Formula & Space group & System & Functional & Remark & Result \\
\hline
otherwise H-covered GaN(0001) surface at −3.0% biaxial in-plane strain & - & reaction NH3(g) + CH3* → NH2* + CH4(g) (exchange with a surface group; the molecule's H atom bonds to the surface group's C atom, and the rest of the molecule stays on the surface) at a surface Ga atom, H on three top atoms in four, a neighbouring Ga bears H, 0.99 nm² cell & ωB97M-V//r²SCAN+rVV10 & not checked against measurements; includes a rearrangement after desorption & desorption energy of the gaseous product -0.18 eV \\
amorphous InGaZnO_x (In/Ga/Zn molar ratio 1/1/4) & - & Zn atom (with a share of the trapped electrons; neighbours O at 2.00, 2.07, 2.14 and 2.25 Å; nearest metal In at 2.65 Å; 2.74 Å from the defect) at interstitial H (charge -1; as a hydroxyl; nearest metals Ga at 2.4 Å, Ga at 2.6 Å, Ga at 2.6 Å, Zn at 2.7 Å and Zn at 2.8 Å) & r²SCAN ΔSCF & not checked against measurements; a learned potential made the glass; it may ionize in a larger cell; metals trap two of the electrons, and in HSE06 such forms are almost never as stable as charge +1; includes a lasting rearrangement of the glass; without the cell's charged background, about 0.2 eV higher per unit of positive charge & Zn 2p core-level shift (CLS) from the mean Zn binding energy in the pristine film 0.14 eV \\
hydroxylated MgO(111), with 13.1 bridging OH per nm², after replacing 9.8 OH per nm² by Cl & - & 0.92 nm² cell & r²SCAN+rVV10 & a rebuilt layer, which a real surface needn't reach; from a provisional projection & avg. ICOHP(Mg–O) before modification (intact back bonds, lifted surface Mg bound to 3 added Cl) -1.52 eV; mean post-modification ICOHP of the unbroken back bonds to oxygen for a lifted surface magnesium atom bonded to 3 of the added chlorine atoms -1.48 eV \\
Ag-doped Σ11(332)[1-10] symmetric tilt grain boundary in bcc Mo & - & 1.07 solute atoms per nm² & PBEsol & the same calculation in r2SCAN missed its lab check & segregation energy at the most stable site, relative to the most stable site in bulk Mo (negative = bound) -0.91 eV \\
F$_{2}$ precursor or reactant on an unpassivated monoclinic HfO$_{2}$(001) surface & - & coverage 0.95 per nm², reacted: split into 2 × F (on Hf), 1 F-F bond opened & r²SCAN+rVV10 & the surface is metastable, as it has a lower form & total Bader charge of the atoms originally in the adsorbate -1.50 e; ΔE$_{vac}$ on adsorption 0.46 eV \\
amorphous SiO2 with 4.1 OH per nm² & - & gain peak (mostly the O-H stretch of OH bonded to Hf) in the infrared difference spectrum (after less before, reacting groups only, field normal to the surface, 20 cm-1 line width) of the step (O)2Hf(NEtMe)2* + H2O → (O)2Hf(NEtMe)(OH)* + HNEtMe (earlier: Hf(NEtMe)4 binds at O-H and loses NEtMe as HNEtMe, then the grafted group loses NEtMe as HNEtMe to another O-H), 1.5 nm² cell & r²SCAN+rVV10 & not checked against measurements; one small patch, and a learned potential made the glass; the product may have lower forms & height-matched single-line IR intensity gained per simulation cell 110 km/mol \\
amorphous InGaO_x (In/Ga = 1/1) & - & O atom (bonded to 2 In and 2 Ga; to 2 In and 1 Ga without the defect; 2.83 Å from the defect) at an O vacancy with one H 2.4 Å away (charge -1; as H on metal; the missing O was bonded to 1 In and 2 Ga; the metals nearest to the vacant site are Ga at 1.3 Å, In at 1.9 Å, Ga at 2.2 Å, Ga at 3.6 Å and In at 3.6 Å) & r2SCAN & such values missed their lab check; a learned potential made the glass; metals trap two of the electrons, and in HSE06 such forms are almost never as stable as charge +1 & NQCC C_Q for ¹⁷O 4.29 MHz; asymmetry parameter η of the electric field gradient tensor 0.34 \\
beta-Ga2O3 & C2/m & Be on Ga's site next to Ca on Ga's site, charge -1, spin 1/2, on the Ga site with 4 O at a mean 1.84 Å and the Ga site with 6 O at a mean 2.00 Å, about C1 symmetry, nucleus: Ga with 6 O at 1.92 to 2.06 Å, 2.06 Å from the atom with the most spin & r²SCAN on HSE06 geometries & the isotropic part lacks core polarization; in a test radical the isotropic part was over 25% off the all-electron value & gallium-69 contact hyperfine constant -48.2 MHz; b(⁶⁹Ga) (axial hf term, A∥ = a + 2b) 0.45 MHz \\
Al$_{3}$Hf & I4/mmm, No. 139 & freestanding [110]-oriented nanowire, 1.28 nm in diameter,, D022 structure, 42 atoms per repeat, as Al31Hf11 & PBEsol on rescaled r²SCAN geometries & this method missed its lab check on elements' work functions & work function Φ 4.01 eV \\
amorphous InZnO_x (In/Zn = 2/1) & - & In atom (with a share of the trapped electrons; neighbours O at 2.08, 2.22, 2.36 and 2.56 Å; nearest metal Zn at 3.11 Å; 2.16 Å from the defect) at interstitial H (charge -1; as a hydroxyl; nearest metals In at 2.2 Å, In at 2.5 Å, Zn at 2.5 Å, In at 2.9 Å and Zn at 3.2 Å) & r2SCAN & such values missed their lab check, which had only other elements; a learned potential made the glass; it may ionize in a larger cell; metals trap two of the electrons, and in HSE06 such forms are almost never as stable as charge +1 & C_Q (e²qQ/h) of ¹¹⁵In -332 MHz; asymmetry parameter η of the electric field gradient tensor 0.43 \\
zircon (ZrSiO$_{4}$) & - & substitutional Al on the Si site, charge 0, spin 1/2, about Cs symmetry, nucleus: Zr with 8 O at 2.10 to 2.36 Å, 2.36 Å from the atom with the most spin & DD-PBE0 on HSE06 geometries & a lower, rearranged state exists & ⁹¹Zr quadrupole coupling constant C$_{Q}$ -22.3 MHz; integrated spin magnetization in the atom's Voronoi volume -0.010 electrons \\
F-adsorbed Au(111) (θ = 4.6 F/nm², initially adsorbate-free surface) & - & reaction 1/2 F2(g) → F(surface), 0.87 nm² cell & RPBE//r²SCAN+rVV10 & r2SCAN+rVV10 missed its lab check & average reaction energy from zero to this coverage -1.29 eV; avg. reaction energy, initial coverage 3.4 nm⁻², final coverage as stated -1.21 eV \\